DFT results

[r2SCAN meta-GGA] ZnIr2Fe (C2/m, monoclinic): nearest neighbours (Fe–Ir) = 2.60 Å, nearest neighbours (Ir–Zn) = 2.62 Å
[r2SCAN meta-GGA] CuPdY2 (P21/m, monoclinic): nearest neighbours (Pd–Cu) = 2.76 Å, nearest neighbours (Y–Cu) = 2.91 Å
[r2SCAN+U] CoMn5P6O24 (P1, triclinic): nearest neighbours (P–O) = 1.49 Å, nearest neighbours (Mn–O) = 1.83 Å, nearest neighbours (Co–O) = 1.88 Å
[r2SCAN meta-GGA] In5Hf2 (P4/mbm, tetragonal): nearest neighbours (Hf–In) = 3.04 Å, nearest neighbours (In–In) = 3.06 Å
[r2SCAN meta-GGA] CaY3Ru2 (P4/mmm): nearest neighbours (Y–Ru) = 2.88 Å, nearest neighbours (Ca–Ca) = 3.44 Å
[r2SCAN meta-GGA] BiAu3Ba2 (Fmmm, orthorhombic): nearest neighbours (Au–Au) = 2.77 Å, nearest neighbours (Au–Bi) = 2.88 Å, nearest neighbours (Ba–Au) = 3.48 Å, nearest neighbours (Ba–Bi) = 3.62 Å
[r2SCAN+U] NpHg3Se2Cl6 (C2/m, monoclinic): nearest neighbours (Hg–Se) = 2.54 Å, nearest neighbours (Np–Cl) = 2.60 Å
[r2SCAN meta-GGA] AlGa9Sc2 (P4/mmm, tetragonal): nearest neighbours (Ga–Al) = 2.87 Å, nearest neighbours (Ga–Ga) = 2.87 Å, nearest neighbours (Sc–Ga) = 2.87 Å
[r2SCAN meta-GGA] calcite LuBO3 (R-3c, rhombohedral): nearest neighbours (B–O) = 1.38 Å, nearest neighbours (Lu–O) = 2.23 Å
[r2SCAN+rVV10] Al3LaBr12 (P3121, trigonal): nearest neighbours (Al–Br) = 2.26 Å, nearest neighbours (La–Br) = 3.00 Å
[r2SCAN meta-GGA] CaLa2Zn9 (R-3m): nearest neighbours (Zn–Zn) = 2.60 Å, nearest neighbours (Ca–Zn) = 3.18 Å, nearest neighbours (La–Zn) = 3.23 Å
[r2SCAN meta-GGA] Hf5O2N5 (Cm, monoclinic): nearest neighbours (Hf–N) = 2.05 Å, nearest neighbours (Hf–O) = 2.17 Å
[r2SCAN meta-GGA] PtCrTi2N (P4/mmm, tetragonal): nearest neighbours (Cr–N) = 1.96 Å, nearest neighbours (Ti–N) = 2.04 Å, nearest neighbours (Ti–Pt) = 2.83 Å
[r2SCAN+rVV10] C16H12Cu2HgI4N2S (C2/c): nearest neighbours (Hg–I) = 2.83 Å
[r2SCAN meta-GGA] ZnSrOTe (P212121, orthorhombic): nearest neighbours (Zn–O) = 1.95 Å, nearest neighbours (Sr–O) = 2.42 Å, nearest neighbours (Zn–Te) = 2.69 Å
[r2SCAN meta-GGA] TaMo7 (Immm): nearest neighbours (Mo–Mo) = 2.70 Å, nearest neighbours (Ta–Mo) = 2.74 Å
[r2SCAN+rVV10] CeLa2Rb2S6 (C2/m, monoclinic): nearest neighbours (Ce–S) = 2.73 Å, nearest neighbours (La–S) = 2.88 Å, nearest neighbours (Rb–S) = 3.36 Å
[r2SCAN meta-GGA] GaCuMg4 (I422, tetragonal): nearest neighbours (Cu–Ga) = 2.56 Å, nearest neighbours (Mg–Cu) = 2.80 Å
[r2SCAN meta-GGA] LaY2Au2 (P4/mbm): nearest neighbours (Au–Au) = 3.01 Å, nearest neighbours (Y–Au) = 3.08 Å, nearest neighbours (La–Au) = 3.23 Å
[r2SCAN meta-GGA] AlPt4Sc2Si3 (P-4m2, tetragonal): nearest neighbours (Pt–Si) = 2.31 Å, nearest neighbours (Pt–Al) = 2.47 Å, nearest neighbours (Sc–Si) = 2.98 Å
[r2SCAN meta-GGA] Sn5InNi3 (P6/mmm, hexagonal): nearest neighbours (Ni–Ni) = 2.59 Å, nearest neighbours (Ni–Sn) = 2.59 Å, nearest neighbours (In–Sn) = 3.47 Å
[r2SCAN+U+rVV10] MoS2Cl3 (P21/c): nearest neighbours (S–S) = 1.99 Å, nearest neighbours (Mo–Cl) = 2.38 Å
[r2SCAN+U] YCeCl3 (C2/m, monoclinic): nearest neighbours (Y–Cl) = 2.76 Å, nearest neighbours (Ce–Cl) = 2.82 Å
[r2SCAN meta-GGA] AuTa4C3 (P63/mmc, hexagonal): nearest neighbours (Ta–C) = 2.16 Å, nearest neighbours (Ta–Au) = 2.91 Å